DFT results

An O atom (bonded to 2 In and 2 Zn; 2.63 Å from the defect) at an O vacancy (charge 0; the missing O was bonded to 1 In and 3 Zn; nearest metals Zn at 1.5 Å, Zn at 1.5 Å, In at 2.1 Å, Zn at 2.5 Å and Zn at 3.0 Å) in amorphous In-Zn mixed oxide with a molar In-to-Zn ratio of 1:3 was studied in LAK on r2SCAN geometries (remark: such values missed their lab check; a learned potential made the glass; it may ionize in a larger cell), where its ¹⁷O QCC (C_Q) equals 3.52 MHz.

Within ωB97M-V/SMD//B3LYP-D4, the third transition state in the aqueous oxidation of the Si-Si bond of Si(OH)2-Si on an edge of a ten-atom cage cut from silicon and capped with H, as on a (100) face (a cluster model of silicon) by H2O2 with F⁻ (3 further explicit waters, etchant at 1 mol/L, its parts already together, multistep oxidation; at this point: Si-O forms, O-O breaks and 2 H transfers) is found to have a partial charge on the central Si from IAO population analysis of 1.60 e and a partial charge on the leaving silicon from intrinsic atomic orbital analysis of -0.31 e.

N on O's site next to Sr on Hf's site in HfZrO4 (space group Pc) (polar orthorhombic phase, Hf and Zr in alternate (001) planes, charge +2, spin 1/2, on the O site with 2 Hf and 1 Zr at a mean 2.11 Å, about C1 symmetry, nucleus: N with 2 O at 1.32 to 1.35 Å, 1 Zr at 2.23 Å, 1 Sr at 2.53 Å and 1 Hf at 2.65 Å, part of the defect and with the most spin) was studied in r2SCAN on HSE06 geometries, where its ¹⁴N nuclear quadrupole coupling constant equals 4.89 MHz and its spin-up minus spin-down electron count in the atom's Voronoi cell equals 0.549 electrons.

the gas-phase dissociative ionization e⁻ + LaCl2(OtBu) → LaCl(OtBu)⁺ + Cl + 2 e⁻ was studied in PBE0-D3(BJ)//ωB97X-D3(BJ) (remark: not checked against measurements), where its thermodynamic threshold (T = 0 K) equals 10.42 eV.

The reaction O-H* + O-AlMe2* → (O)2AlMe* + CH4 (later ligand exchange; following O-H* + AlMe3 → O-AlMe2* + CH4; the grafted Al is bonded to one O and one OH of the surface) on hexagonal La<sub>2</sub>O<sub>3</sub>(0001) hydroxylated to 10.0 OH/nm² (1.20 nm² cell) was studied in r2SCAN+rVV10 (remark: may be largely strain; other bonds change too), where its d_Al-O (new bond, final state) equals 1.82 Å.

The W<sub>Al</sub> defect in AlN (net spin 2 μB at charge +1 and 3 μB at charge 0) was studied in r²SCAN (remark: the spin is unsure; such values missed their lab check), where its emission linewidth at 0 K for hole capture by the 0 charge state equals 0.48 eV.

The reaction O-AlMe2* + tBuOH → O-AlMe(OtBu)* + CH4 (co-reactant's ligand exchange; following O-H* + AlMe3 → O-AlMe2* + CH4; the grafted Al is bonded to one O and one OH of the surface) on α-cristobalite SiO<sub>2</sub>(101) slab with 4.9 single Si–OH groups per square nanometer of surface (1.63 nm² cell) was studied in r2SCAN+rVV10, where its position of the slab's highest filled level on the vacuum scale prior to the reaction step equals -6.67 eV, its slab LUMO energy relative to vacuum before the reaction step equals -1.56 eV and its outward dipole change Δμ per cell (TS − initial surface) equals 0.67 e Å.

Within TASK on r2SCAN geometries, Sb_Zn-doped MgZnO<sub>2</sub> (Pmc2_1, 3.12% of Zn sites, 6.6×10^20 cm^-3) (ordered alloy, periodic array of neutral dopants, at the undoped r2SCAN lattice, site symmetry m, no spin-orbit coupling) (remark: the same calculation in HSE06 missed its lab check; another form is close in energy, and other methods may prefer it) is found to have a computed doping-induced band gap change between the host-like band edges of 0.149 eV.

Within r2SCAN on HSE06 geometries, N<sub>O</sub>-Ge<sub>Y</sub> in cubic Y<sub>2</sub>O<sub>3</sub> (space group Ia-3) (charge +3, spin 1/2, on the Y site with 6 O at a mean 2.28 Å, about C1 symmetry, nucleus: Y with 6 O at 2.18 to 2.42 Å, 3.3 Å from the atom with the most spin) (remark: the isotropic part lacks core polarization) is found to have an isotropic part of the ⁸⁹Y hyperfine tensor of -7.50 MHz and a ⁸⁹Y uniaxial hyperfine constant (A∥ − a<sub>iso</sub>)/2 of -1.28 MHz.

V_O + S near the interface of a-HfO<sub>2</sub> on a-In<sub>2</sub>O<sub>3</sub> (0.0 Å into the amorphous HfO2 from interface 1) was studied in HSE06 (remark: one site in one model), where its net spin magnetic moment in charge state +2 equals 0.00 μB, its minimum bond length at the S atom (S–O bond), charge state +2 equals 1.673 Å and its IAO atomic charge of S for the defect in charge state +2 equals 0.19 e.

Within r²SCAN, Pmc21 MgZnO<sub>2</sub> doped with 1.3×10^21 cm^-3 In on Zn sites (6.25% substitution) (ordered alloy, periodic array of neutral dopants, at the undoped r2SCAN lattice, no spin-orbit coupling) (remark: not checked against measurements) is found to have an E<sub>F</sub> − E<sub>C</sub> of 1.003 eV.

Lu-substituted polar orthorhombic ZrO<sub>2</sub> with Lu on 6.25% of cation sites and 1.56% of the O sites vacant to compensate it (clamped to the polar phase's (111) plane at 0% biaxial strain, in its own lowest orientation, one quasi-random Zr30Lu2O63 cell) was studied in r2SCAN+rVV10 (remark: not checked against measurements), where its relative energy with respect to the ferroelectric Pca2_1 film equals 0.0 meV per formula unit.